r2SCAN with the RPA's correction predicts that a neutral cadmium vacancy in Cd6O8Pb [Fm-3m, cubic] has a RPA-corrected E_f(V_Cd) of 5.26 eV.